Formula; Symmetry; Case; Method; Remark; Result
HfAu; P4/nmm; neutral oxygen interstitial, 32 atoms per supercell; DFT-r2SCAN; -; DOS within ~0.4 eV of EF 0.434 states/eV per atom
Cu3Ba4O6Se; Im-3m; neutral oxygen interstitial, 28 atoms per supercell; vdW-DF3-opt2; -; DOS within ~0.4 eV of EF 0.159 states/eV per atom
BiCaBaBr; R-3m; (10-11) face, 13.5 Å thin film; DFT-HSE06; -; calculated energy gap 2.11 eV
ZrHf4CN4; I4mm; arsenic on the nitrogen site (site 1 of 4), site fraction 1/20; optB88-vdW; -; DOS within ~0.4 eV of EF 0.272 states/eV per atom
Sn2Pd2Y; P4/nmm; (100) face, 6.6 Å thin film; DFT-r2SCAN; -; calculated energy gap 0.00 eV
PtCaP; P-6m2; -; DFT-r2SCAN; -; "cell parameter a 4.035 Å; c lattice constant 4.244 Å"
Sn2Ir; Fm-3m; magnesium on the tin site, site fraction 1/16; optB88-vdW; -; DOS within ~0.4 eV of EF 0.473 states/eV per atom
VCsSe3; C222_1; -; MACE-MPA-0+D3(BJ) (machine-learned potential); without LO-TO splitting; top zone-centre optical mode 300 cm^-1